We ran a mean-field microkinetic model on optB88-vdW//rev-vdW-DF2 (worse than guessing on published processes) on the Ni(iPr-dad)2/SiHCl3/H2 thermal ALD process for NiSi on NiSi(111) with mixed Ni/Si termination (doses: 10 Pa for 2 s then 100 Pa for 10 s then 100 Pa for 10 s, with 5 s purges, iPr-dad: 1,4-diisopropyl-1,4-diazabutadiene) (remark: this model missed its lab check; growth from the precursor alone may be false; the model has no sink for the precursor's carbon, so any that stays limits growth; some by-products' volatility is assumed; self-limited growth, off the film's composition, with solid C favoured; not yet steady) and found that its net Ni deposition per ALD cycle at 400 °C is 0.86 atoms/nm² and its net Si deposition per ALD cycle at 400 °C is 0.00 atoms/nm².
We ran a mean-field microkinetic model on RPBE//rev-vdW-DF2 (worse than guessing on published processes) on thermal ALD of NiSi2 on Si-terminated NiSi2(111) using Ni(acac)2 followed by SiH2I2 (doses: 10 Pa for 2 s then 100 Pa for 10 s, with 5 s purges, acac: acetylacetonate) (remark: this model missed its lab check; the model has no sink for the precursor's carbon, so any that stays limits growth; saturation is unsure, as dense layers rebuild the surface; no growth of NiSi2; that may be false, as this functional puts deposition too far uphill) and found that its net Ni deposition per ALD cycle at 400 °C is 0.00 atoms/nm² and its net Si deposition per ALD cycle at 400 °C is 0.00 atoms/nm².
We ran a mean-field microkinetic model on rev-vdW-DF2 (worse than guessing on published processes) on thermal ALD of Ni2Si on Ni-terminated δ-Ni2Si(100) (axes b < a < c) from Ni(CH2CHCH2)2, then SiCl4, then H2 (doses: 10 Pa for 2 s then 100 Pa for 10 s then 100 Pa for 10 s, with 5 s purges) (remark: this model missed its lab check; growth from the precursor alone may be false; the precursor already loosens a ligand as it lands; the model has no sink for the precursor's carbon, so any that stays limits growth; self-limited growth, off the film's composition) and found that its net Ni deposition per ALD cycle at 100 °C is 3.7 atoms/nm² and its net Si deposition per ALD cycle at 100 °C is 0.030 atoms/nm².